Simulation summary

Formula; Symmetry; Method; Refractive index at long wavelengths; Refractive index at 589 nm
NaMoO(PO4); C2/c; r2SCAN+U shifted to the HSE06 gap; 2.91; 1.32